{"formula": "Al on Zn's site with added H near the interface of amorphous Al2O3 on amorphous InGaZn4O7", "case": "0.1 Å into the amorphous InGaZn4O7 from interface 1", "xc": "HSE06", "remark": "one site in one model; the passivant doesn't stay bonded at the defect; its depth differs with its charge; not checked against measurements", "H dissociation energy to interstitial H 6.9 Å into a-InGaZn₄O₇, E_F at the VBM of a-InGaZn₄O₇ [eV]": -0.34, "H dissociation energy to interstitial H 6.9 Å into a-InGaZn₄O₇, E_F at mid-gap of a-InGaZn₄O₇ [eV]": -0.34, "E_b(H) referenced to H interstitial 6.9 Å inside a-InGaZn₄O₇, bound > 0, E_F = E_C of a-InGaZn₄O₇ [eV]": -0.34}